clean (0001) surface of ruthenium, HfI4 adsorbed on a full inhibitor layer of pyridine (bound by pyridine → pyridine*; 2.5 per nm²), less one molecule per cell,, 1.57 nm² supercell, gas pressure 10 Pa; transition-state theory on optB88-vdW//r2SCAN+rVV10 (remark: not checked against measurements; the inhibitors move aside, over an unknown barrier; with estimated vibrations); lg θ_eq for molecular adsorption at 250 °C, with no reactions considered: 0.0
clean (111) surface of copper, chlorotrimethylsilane adsorbed, 0.88 nm² supercell, gas pressure 10 Pa; transition-state theory on rev-vdW-DF2//r2SCAN+rVV10 (remark: this method missed its lab check on desorption); lg θ_eq for molecular adsorption at 250 °C, with no reactions considered: -8.1
methyl-terminated amorphous SiO₂ with residual OH (2.8 Si-CH₃ and 1.4 OH per nm²), a model of SiOCH, tricarbonyl(1,3-cyclohexadiene)ruthenium adsorbed on a full inhibitor layer of butylphosphonic acid (bound by BuPO3H2 + OH* → PC4H10O3* + H2O; 0.7 per nm²), 1.45 nm² supercell, gas pressure 10 Pa; transition-state theory on ωB97M-V//r2SCAN+rVV10 (remark: not checked against measurements; one patch of a glass that a learned potential made; the slab may have a lower form; with estimated vibrations); lg θ_eq for molecular adsorption at 250 °C, with no reactions considered: -7.7
amorphous Si₃N₄, surface groups: 4.3 NH₂/nm² + 4.3 NH/nm², hydridodimethylaluminium adsorbed, 1.16 nm² supercell, gas pressure 10 Pa; transition-state theory on ωB97M-V//r2SCAN+rVV10 (remark: not checked against measurements; one patch of a glass that a learned potential made; the slab has a lower form); lg θ_eq for molecular adsorption at 250 °C, with no reactions considered: 0.0
amorphous TiO₂ with 4.1×10¹⁴ OH/cm², (dimethylamino)trimethylsilane adsorbed, 1.46 nm² supercell, gas pressure 10 Pa; transition-state theory on ωB97M-V//r2SCAN+rVV10 (remark: not checked against measurements; one patch of a glass that a learned potential made); lg θ_eq for molecular adsorption at 250 °C, with no reactions considered: -3.7
amorphous HfO₂ with 6.7×10¹⁴ OH/cm², 1-hexyne adsorbed, 1.19 nm² supercell, gas pressure 10 Pa; transition-state theory on HSE06-D3(BJ)//r2SCAN+rVV10 (remark: not checked against measurements; one patch of a glass that a learned potential made); lg θ_eq for molecular adsorption at 250 °C, with no reactions considered: -2.8
amorphous Ta₂O₅ with 4.7×10¹⁴ OH/cm², MoO2Cl2 adsorbed on a full inhibitor layer of acetic acid (bound by AcOH + OH* → C2H3O2* + H2O; 3.9 per nm²), less one molecule per cell,, 1.27 nm² supercell, gas pressure 10 Pa; transition-state theory on r2SCAN+rVV10 (remark: not checked against measurements; one patch of a glass that a learned potential made; the slab has a lower form; with estimated vibrations); lg θ_eq for molecular adsorption at 400 °C, with no reactions considered: -1.2
bare Mo(110), bis(tert-butylimido)bis(dimethylamido)molybdenum adsorbed on a full inhibitor layer of 3-hexyne (bound by hexyne → C6H9* + ½ H2; 3.3 per nm²), less one molecule per cell,, 1.54 nm² cell, gas at 10 Pa; transition-state theory on r2SCAN+rVV10 (remark: not checked against measurements; with estimated vibrations); lg θ_eq for molecular adsorption at 250 °C, with no reactions considered: -7.6
hydroxyl-covered hexagonal La₂O₃(0001) (OH coverage 10.0 nm⁻²), aniline adsorbed, 1.20 nm² supercell, gas pressure 10 Pa; transition-state theory on rev-vdW-DF2//r2SCAN+rVV10 (remark: not checked against measurements; includes a rearrangement of the surface; the slab has a lower form; the surface has many forms, and lower ones may exist); lg θ_eq for molecular adsorption at 250 °C, with no reactions considered: -5.6
clean (110) surface of tungsten, H2 adsorbed on a full inhibitor layer of methanesulfonic acid (bound by MeSO3H → CH3SO3* + ½ H2; 6.1 per nm²), 1.48 nm² supercell, gas pressure 10 Pa; transition-state theory on rev-vdW-DF2//r2SCAN+rVV10 (remark: r2SCAN+rVV10 missed its lab check on layers' densities and losses); lg θ_eq for molecular adsorption at 250 °C, with no reactions considered: -7.7
clean (111) surface of platinum, MoCl5 adsorbed on a full inhibitor layer of (dimethylamino)trimethylsilane (bound by SiMe3(NMe2) → SiC5H14N* + ½ H2; 1.8 per nm²), less one molecule per cell,, 1.67 nm² supercell, gas pressure 10 Pa; transition-state theory on r2SCAN+rVV10 (remark: not checked against measurements; with estimated vibrations); lg θ_eq for molecular adsorption at 400 °C, with no reactions considered: 0.0
bare C54-TiSi2(001), acetylacetone (enol) adsorbed, 1.57 nm² cell, gas at 10 Pa; transition-state theory on rev-vdW-DF2//r2SCAN+rVV10 (remark: not checked against measurements; the slab has a lower form); lg θ_eq for molecular adsorption at 250 °C, with no reactions considered: 0.0
amorphous Al2O3 with 7.2 OH per nm², bis(ethylcyclopentadienyl)ruthenium adsorbed on a full inhibitor layer of butylphosphonic acid (bound by BuPO3H2 + OH* → PC4H10O3* + H2O; 5.4 per nm²), less one molecule per cell,, 1.11 nm² cell, gas at 10 Pa; transition-state theory on r2SCAN+rVV10 (remark: not checked against measurements; one patch of a glass that a learned potential made; the reference layer relaxed to a lower form; the slab has a lower form; with estimated vibrations); lg θ_eq for molecular adsorption at 250 °C, with no reactions considered: -7.0
bare TiN(100) slab, Mo(C6H6)2 adsorbed on a full inhibitor layer of bis(dimethylamino)dimethylsilane (bound by SiMe2(NMe2)2 → SiC4H12N* + C2H6N*; 1.1 per nm²), 1.78 nm² supercell, gas pressure 10 Pa; transition-state theory on optB88-vdW//r2SCAN+rVV10 (remark: not checked against measurements; a structure isn't fully relaxed; its electronic state is in doubt; with estimated vibrations); lg θ_eq for molecular adsorption at 250 °C, with no reactions considered: -5.3
bare cubic TaN(100), distorted, Mo(CO)6 adsorbed, 1.54 nm² cell, gas at 10 Pa; transition-state theory on r2SCAN+rVV10 (remark: not checked against measurements; a structure isn't fully relaxed; the ideal slab's distortion is peculiar to this cell); lg θ_eq for molecular adsorption at 250 °C, with no reactions considered: 0.0
amorphous MoO3 with 4.1 OH per nm² (a model of molybdenum's native oxide), tetraisopropoxohafnium adsorbed, 1.46 nm² cell, gas at 10 Pa; transition-state theory on HSE06-D3(BJ)//r2SCAN+rVV10 (remark: not checked against measurements; includes a rearrangement of the surface; one patch of a glass that a learned potential made); lg θ_eq for molecular adsorption at 250 °C, with no reactions considered: -1.0
hydroxylated m-ZrO₂(-111) with 4.5 × 10¹⁴ bridging OH/cm², HfCl4 adsorbed on a full inhibitor layer of butylphosphonic acid (bound by BuPO3H2 + OH* → PC4H10O3* + H2O; 4.5 per nm²), less one molecule per cell,, 1.33 nm² supercell, gas pressure 10 Pa; transition-state theory on HSE06-D3(BJ)//r2SCAN+rVV10 (remark: not checked against measurements; a better pose may have been missed; the reference layer relaxed to a lower form; with estimated vibrations); lg θ_eq for molecular adsorption at 250 °C, with no reactions considered: -7.2
Cu2O(100) with 5.6 bridging OH per nm² (a model of copper's native oxide), ethanol adsorbed, 1.43 nm² cell, gas at 10 Pa; transition-state theory on rev-vdW-DF2//r2SCAN+rVV10 (remark: not checked against measurements); lg θ_eq for molecular adsorption at 250 °C, with no reactions considered: -6.6